Simulation summary

We ran DFT (r2SCAN) on a Ca2Pt7AlP3(101) slab in I-4m2, tetragonal (Ca-terminated, with Pt, Al, Pt, Ca and P beneath) and found that its work function Φ is 3.21 eV.
We ran DFT (r2SCAN) on a kesterite Cu2BeSnSe4(102) slab (terminated by 2 Se, with Cu2BeSnSe beneath) and found that its work function Φ is 5.38 eV.
When the (010) surface of BaCaGeS4 in P21/m (ending in half a plane of S over BaCaGeS2 and 2 S) is calculated with r2SCAN+rVV10, the azimuthally averaged tensile surface stress is 0.1 N/m.
When a 1T-silicon ditelluride(10-11) slab in P-3m1, trigonal (Te-terminated, with Si beneath) is calculated with r2SCAN+rVV10, the γ_surf is 0.24 J m-2.
When the fluorine-fluorine pair (F_i–F_i) in monoclinic zirconia in P2_1/c, monoclinic is calculated with hybrid DFT (HSE06) (remark: the host may rearrange around F_i–F_i(0)), the net spin moment at charge 0 is 0 μB.
We ran DFT (r2SCAN) on a Hf4Al11Si(114) slab in Pmmm, orthorhombic (Hf4Al11Si-terminated, with Hf4Al11Si beneath) and found that its perpendicular relaxation of the outermost hafnium atoms away from the slab's central plane is -0.09 angstrom and its perpendicular relaxation of the outermost silicon atoms away from the slab's central plane is 0.12 angstrom.
When a bismuth-on-gallium antisite defect (Bi_Ga) in Bi3GaS6 in Cmc2_1, orthorhombic (under the most favorable growth conditions for the defect) is calculated with r2SCAN+rVV10 with HSE06 band edges (remark: further charges may be stable), the formation energy at the VBM for charge state +2 is -0.05 eV, the formation energy at the VBM for charge state +1 is 0.54 eV and the formation energy at the VBM for charge state 0 is 1.19 eV.
When a RuSi2(110) slab in Cmce, orthorhombic (Si-terminated, with Si and Si beneath) is calculated with DFT (r2SCAN), the work function Φ is 4.95 eV.